- In2GaAlO6 (space group P-6m2): GW (G0W0 from PBE) calculated lowest direct bandgap 3.386 eV
- trigonal palladium thiophosphate (space group P-3m1), uniaxially strained by +1.5% along [1-100]: rev-vdW-DF2 calculated lowest direct bandgap 1.429 eV
- monoclinic AlPN2 (space group C2/m): HSE06@PBE calculated lowest direct bandgap 2.688 eV
- ZrSnPtSe6 (space group R3): rev-vdW-DF2 calculated lowest direct bandgap 0.774 eV